First-principles data

- Ni [Fm-3m], N migration by the interstitial mechanism, ferromagnetic, under 1 bar each of NH3 and H2, as if the solution stayed dilute and no compound formed: PBEsol + harmonic transition-state theory on rescaled RPBE geometries and vibrations (remark: the same calculation in RPBE missed its lab check on diffusivities) log₁₀[Φ/(atoms m⁻¹ s⁻¹)] at 100 °C -13.5, log₁₀[Φ/(atoms m⁻¹ s⁻¹)] at 400 °C 3.2, log₁₀[Φ/(atoms m⁻¹ s⁻¹)] at 800 °C 11.1
- CuAl2 (copper dialuminide) [No. 140], interstitial Cl (Cl(i)) diffusion, along [001], the fastest diffusion direction, p(HCl) = p(H2) = 1 bar, assuming a dilute solution and no compound formation: PBEsol + harmonic transition-state theory on rescaled r2SCAN geometries and vibrations (remark: not checked against measurements) log₁₀[Φ/(atoms m⁻¹ s⁻¹)] at 100 °C -22.5, log₁₀[Φ/(atoms m⁻¹ s⁻¹)] at 400 °C -4.8, log₁₀[Φ/(atoms m⁻¹ s⁻¹)] at 800 °C 3.5
- RuSi [Pm-3m], B migration by the interstitial mechanism, under 1 bar each of B2H6 and H2, as if the solution stayed dilute and no compound formed: r2SCAN + harmonic transition-state theory (remark: not checked against measurements) log₁₀[Φ/(atoms m⁻¹ s⁻¹)] at 100 °C -30.6, log₁₀[Φ/(atoms m⁻¹ s⁻¹)] at 400 °C -4.5, log₁₀[Φ/(atoms m⁻¹ s⁻¹)] at 800 °C 7.7
- PtAl2 [Fm-3m], O migration by the interstitial mechanism, under 1 bar each of H2O and H2, as if the solution stayed dilute and no compound formed: RPBE + harmonic transition-state theory on rescaled r2SCAN geometries and vibrations (remark: not checked against measurements; a lower, broken-up form of the interstitial isn't counted) log₁₀[Φ/(atoms m⁻¹ s⁻¹)] at 100 °C 5.3, log₁₀[Φ/(atoms m⁻¹ s⁻¹)] at 400 °C 12.1, log₁₀[Φ/(atoms m⁻¹ s⁻¹)] at 800 °C 15.4
- Nb (niobium metal) [No. 229], interstitial O (O(i)) diffusion, in 1 bar H2O + 1 bar H2, dilute limit assumed, compound phases excluded: PBEsol + harmonic transition-state theory on rescaled r2SCAN geometries and vibrations (remark: the same calculation in r2SCAN missed its lab check on diffusivities; beyond the dilute limit, so only a formal value) log₁₀[Φ/(atoms m⁻¹ s⁻¹)] at 100 °C 26.4, log₁₀[Φ/(atoms m⁻¹ s⁻¹)] at 400 °C 23.7, log₁₀[Φ/(atoms m⁻¹ s⁻¹)] at 800 °C 22.7
- Ni3Al (trinickel aluminide) [No. 221], interstitial C (C(i)) diffusion, in 1 bar CH4 + 1 bar H2, dilute limit assumed, compound phases excluded: RPBE + harmonic transition-state theory on rescaled r2SCAN geometries and vibrations (remark: not checked against measurements; run without spin, though r2SCAN would give the crystal moments; beyond the dilute limit, so only a formal value) log₁₀[Φ/(atoms m⁻¹ s⁻¹)] at 400 °C 3.0, log₁₀[Φ/(atoms m⁻¹ s⁻¹)] at 800 °C 12.6
- ZrN (zirconium mononitride) [No. 225], interstitial Cl (Cl(i)) diffusion, at rest Cl takes a site of N and pushes that atom out, under 1 bar each of HCl and H2, as if the solution stayed dilute and no compound formed: RPBE + harmonic transition-state theory on rescaled r2SCAN geometries and vibrations (remark: not checked against measurements; the small cell strains the interstitial, raising its energy; the small cell strains the saddle, raising its energy) log₁₀[Φ/(atoms m⁻¹ s⁻¹)] at 100 °C -111.5, log₁₀[Φ/(atoms m⁻¹ s⁻¹)] at 400 °C -54.2, log₁₀[Φ/(atoms m⁻¹ s⁻¹)] at 800 °C -27.6
- Rh (rhodium metal) [No. 225], interstitial Ar (Ar(i)) diffusion, p(Ar) = 1 bar, dilute-solution approximation, compound formation neglected: RPBE + harmonic transition-state theory on rescaled r2SCAN geometries and vibrations (remark: not checked against measurements; the small cell strains the interstitial, raising its energy; the small cell strains the saddle, raising its energy) log₁₀[Φ/(atoms m⁻¹ s⁻¹)] at 100 °C -158.1, log₁₀[Φ/(atoms m⁻¹ s⁻¹)] at 400 °C -80.8, log₁₀[Φ/(atoms m⁻¹ s⁻¹)] at 800 °C -44.9
- Co [Fm-3m], N migration by the interstitial mechanism, ferromagnetic, under 1 bar of N2, as if the solution stayed dilute and no compound formed: PBEsol + harmonic transition-state theory on rescaled RPBE geometries and vibrations (remark: the same calculation in RPBE missed its lab check on diffusivities; beyond the dilute limit, so only a formal value) log₁₀[Φ/(atoms m⁻¹ s⁻¹)] at 100 °C -0.7
- NiSi [Pnma], F migration by the interstitial mechanism, on the way F takes a site of Si and pushes that atom out, in the fastest direction, along [010], under 1 bar each of HF and H2, as if the solution stayed dilute and no compound formed: RPBE + harmonic transition-state theory on rescaled r2SCAN geometries and vibrations (remark: not checked against measurements) log₁₀[Φ/(atoms m⁻¹ s⁻¹)] at 100 °C -37.9, log₁₀[Φ/(atoms m⁻¹ s⁻¹)] at 400 °C -13.0, log₁₀[Φ/(atoms m⁻¹ s⁻¹)] at 800 °C -1.4
- Ir (iridium) [No. 225], interstitial Cl (Cl(i)) diffusion, in 1 bar HCl + 1 bar H2, dilute limit assumed, compound phases excluded: r2SCAN + harmonic transition-state theory (remark: not checked against measurements; the small cell strains the interstitial, raising its energy; the small cell strains the saddle, raising its energy) log₁₀[Φ/(atoms m⁻¹ s⁻¹)] at 100 °C -136.4, log₁₀[Φ/(atoms m⁻¹ s⁻¹)] at 400 °C -68.0, log₁₀[Φ/(atoms m⁻¹ s⁻¹)] at 800 °C -36.3
- W (tungsten) [No. 229], interstitial O (O(i)) diffusion, in 1 bar H2O + 1 bar H2, dilute limit assumed, compound phases excluded: r2SCAN+rVV10 + harmonic transition-state theory on rescaled r2SCAN geometries and vibrations (remark: the same calculation in r2SCAN missed its lab check on diffusivities) log₁₀[Φ/(atoms m⁻¹ s⁻¹)] at 100 °C -23.8, log₁₀[Φ/(atoms m⁻¹ s⁻¹)] at 400 °C -4.2, log₁₀[Φ/(atoms m⁻¹ s⁻¹)] at 800 °C 5.1
- TiN (titanium mononitride) [No. 225], interstitial O (O(i)) diffusion, in 1 bar H2O + 1 bar H2, dilute limit assumed, compound phases excluded: PBEsol + harmonic transition-state theory on rescaled r2SCAN geometries and vibrations (remark: not checked against measurements) log₁₀[Φ/(atoms m⁻¹ s⁻¹)] at 100 °C -58.4, log₁₀[Φ/(atoms m⁻¹ s⁻¹)] at 400 °C -23.3, log₁₀[Φ/(atoms m⁻¹ s⁻¹)] at 800 °C -6.9
- CoSi [P213], F migration by the interstitial mechanism, under 1 bar of F2, as if the solution stayed dilute and no compound formed: r2SCAN + harmonic transition-state theory (remark: not checked against measurements) log₁₀[Φ/(atoms m⁻¹ s⁻¹)] at 100 °C -29.2, log₁₀[Φ/(atoms m⁻¹ s⁻¹)] at 400 °C -8.0, log₁₀[Φ/(atoms m⁻¹ s⁻¹)] at 800 °C 1.9
- V (vanadium) [No. 229], interstitial N (N(i)) diffusion, in 1 bar NH3 + 1 bar H2, dilute limit assumed, compound phases excluded: RPBE + harmonic transition-state theory on rescaled r2SCAN geometries and vibrations (remark: the same calculation in r2SCAN missed its lab check on diffusivities; run without spin, though r2SCAN would give the crystal moments; beyond the dilute limit, so only a formal value) log₁₀[Φ/(atoms m⁻¹ s⁻¹)] at 100 °C 31.3, log₁₀[Φ/(atoms m⁻¹ s⁻¹)] at 400 °C 28.0, log₁₀[Φ/(atoms m⁻¹ s⁻¹)] at 800 °C 26.6
- TiAl3 (titanium trialuminide) [No. 139], interstitial Cl (Cl(i)) diffusion, fastest diffusion direction, in the (001) plane, p(HCl) = p(H2) = 1 bar, assuming a dilute solution and no compound formation: r2SCAN + harmonic transition-state theory (remark: not checked against measurements) log₁₀[Φ/(atoms m⁻¹ s⁻¹)] at 100 °C -50.0, log₁₀[Φ/(atoms m⁻¹ s⁻¹)] at 400 °C -20.1, log₁₀[Φ/(atoms m⁻¹ s⁻¹)] at 800 °C -6.2
- TiSi2 (titanium disilicide) [No. 70], interstitial O (O(i)) diffusion, a < b < c setting, along [100], where transport is fastest, in 1 bar O2, extrapolated from the dilute limit with compound formation ignored: RPBE + harmonic transition-state theory on rescaled r2SCAN geometries and vibrations (remark: not checked against measurements; reaching this path from the most stable site may cost more) log₁₀[Φ/(atoms m⁻¹ s⁻¹)] at 800 °C 18.1
- TiSi (titanium monosilicide) [No. 62], interstitial C (C(i)) diffusion, along [010], the fastest diffusion direction, p(CH4) = p(H2) = 1 bar, assuming a dilute solution and no compound formation: r2SCAN + harmonic transition-state theory (remark: not checked against measurements; reaching this path from the most stable site may cost more) log₁₀[Φ/(atoms m⁻¹ s⁻¹)] at 100 °C -28.1, log₁₀[Φ/(atoms m⁻¹ s⁻¹)] at 400 °C -3.4, log₁₀[Φ/(atoms m⁻¹ s⁻¹)] at 800 °C 8.4
- Ru2Al3 [I4/mmm], Cl migration by the interstitial mechanism, in the fastest direction, within the (001) plane, under 1 bar of Cl2, as if the solution stayed dilute and no compound formed: RPBE + harmonic transition-state theory on rescaled r2SCAN geometries and vibrations (remark: not checked against measurements; reaching this path from the most stable site may cost more) log₁₀[Φ/(atoms m⁻¹ s⁻¹)] at 100 °C -62.8, log₁₀[Φ/(atoms m⁻¹ s⁻¹)] at 400 °C -27.1, log₁₀[Φ/(atoms m⁻¹ s⁻¹)] at 800 °C -10.6
- Re (rhenium) [No. 194], interstitial H (H(i)) diffusion, tunneling neglected, along the fastest direction [001], p(H2) = 1 bar, assuming a dilute solution and no compound formation: r2SCAN + harmonic transition-state theory (remark: this method missed its lab check on activation energies) log₁₀[Φ/(atoms m⁻¹ s⁻¹)] at 100 °C 10.4, log₁₀[Φ/(atoms m⁻¹ s⁻¹)] at 400 °C 14.3, log₁₀[Φ/(atoms m⁻¹ s⁻¹)] at 800 °C 16.1
- NiAl (nickel monoaluminide) [No. 221], interstitial Cl (Cl(i)) diffusion, exposed to Cl2 at 1 bar, extrapolated from infinite dilution, ignoring compound formation: PBEsol + harmonic transition-state theory on rescaled r2SCAN geometries and vibrations (remark: not checked against measurements; the small cell strains the interstitial, raising its energy; the small cell strains the saddle, raising its energy) log₁₀[Φ/(atoms m⁻¹ s⁻¹)] at 100 °C -56.0, log₁₀[Φ/(atoms m⁻¹ s⁻¹)] at 400 °C -23.1, log₁₀[Φ/(atoms m⁻¹ s⁻¹)] at 800 °C -7.8
- ZrC (zirconium monocarbide) [No. 225], interstitial H (H(i)) diffusion, H2 pressure of 1 bar, dilute-solution approximation, neglecting tunneling and compound formation: PBEsol + harmonic transition-state theory on rescaled r2SCAN geometries and vibrations (remark: not checked against measurements) log₁₀[Φ/(atoms m⁻¹ s⁻¹)] at 100 °C 5.1, log₁₀[Φ/(atoms m⁻¹ s⁻¹)] at 400 °C 11.2, log₁₀[Φ/(atoms m⁻¹ s⁻¹)] at 800 °C 14.1
- Al3Sc [Pm-3m], P migration by the interstitial mechanism, under 1 bar of P2, as if the solution stayed dilute and no compound formed: r2SCAN + harmonic transition-state theory (remark: not checked against measurements) log₁₀[Φ/(atoms m⁻¹ s⁻¹)] at 100 °C -20.3, log₁₀[Φ/(atoms m⁻¹ s⁻¹)] at 400 °C -3.3, log₁₀[Φ/(atoms m⁻¹ s⁻¹)] at 800 °C 4.6
- Pt (platinum) [No. 225], interstitial H (H(i)) diffusion, H2 pressure of 1 bar, dilute-solution approximation, neglecting tunneling and compound formation: PBEsol + harmonic transition-state theory on rescaled r2SCAN geometries and vibrations (remark: the same calculation in r2SCAN missed its lab check on activation energies; run without spin, though r2SCAN would give the crystal moments; rough, as the barrier is comparable to kT) log₁₀[Φ/(atoms m⁻¹ s⁻¹)] at 100 °C 11.9, log₁₀[Φ/(atoms m⁻¹ s⁻¹)] at 400 °C 15.2, log₁₀[Φ/(atoms m⁻¹ s⁻¹)] at 800 °C 16.8